hexagonal Rb3Bi (P63/mmc): theory against experiment

Lattice constant a
- calculated, r2SCAN: 8.399 Å
- measured: 6.42 Å (Na3As type)

Lattice constant c
- calculated, r2SCAN: 6.483 Å
- measured: 11.46 Å (Na3As type, phase stable below 503 K)